First-principles data

When GaAuTe$_{3}$(010) (space group P$\bar{1}$) (12.8 Å thick film) is calculated with HSE06 (remark: doubtful: it includes the strain energy of another functional's geometry), the surface energy γ is 0.11 J/m^2.

We ran HSE06 on Rh$_{2}$Ir$_{7}$(11$\bar{2}$0) (space group P$\bar{3}$1m) (9.4 Å thick film) (remark: doubtful: it includes the strain energy of another functional's geometry) and found that its surface energy γ is 3.10 J/m^2.